First-principles data

TiSi (#62), Fe-for-Si substitution (Fe_Si)
functional: DFT (r2SCAN)
Fe Bader charge: -1.04 e
Fe magnetic moment: 2.06 μ_B
defect relaxation volume: 1.4 Å3
minimum Fe-Si distance: 2.36 Å
minimum Fe-Ti distance: 2.48 Å

an extra Fe atom in amorphous InGaZnO4, charge +3, mean over cells' lowest sites
functional: DFT (r2SCAN)
remark: a learned potential made the glass
net Bader charge of Fe: 1.79 e
total magnetization: 5 μ_B

Re (#194), substitutional Fe (Fe_Re)
functional: DFT (r2SCAN)
Fe Bader charge: 0.24 e
Fe magnetic moment: 2.27 μ_B
defect relaxation volume: -2.9 Å3
minimum Fe-Re distance: 2.71 Å

IrSi (#62), Fe-for-Si substitution (Fe_Si)
functional: DFT (r2SCAN)
Fe Bader charge: 0.83 e
Fe magnetic moment: 3.35 μ_B
defect relaxation volume: 1.9 Å3
minimum Fe-Ir distance: 2.50 Å
minimum Fe-Si distance: 2.75 Å